Calculated properties

Formula; Case; Theory; Remark; Result
hexagonal boron nitride; vacancy-C pair (Vac_B–C_B), at the measured lattice, charge 0, spin 1, about Cs symmetry, nucleus: N with 3 B at 1.44 to 1.46 Å, 2.39 Å from the atom with the most spin; r2SCAN on HSE06 geometries; "not fully relaxed; in a test radical the isotropic part was over 25% off the all-electron value"; "isotropic ¹⁴N hyperfine coupling a 7.29 MHz; axial ¹⁴N hyperfine coupling b (A∥ = a + 2b) 1.36 MHz"
amorphous Ga-Zn-O with Ga:Zn = 5:1; Ga atom (bonded to 4 O at 1.81 to 1.85 Å), defect-free, quenched sample 5; r2SCAN; "such values missed their lab check; a learned potential made the glass"; "quadrupole coupling C_Q of ⁷¹Ga 13.3 MHz; field-gradient asymmetry η 0.47"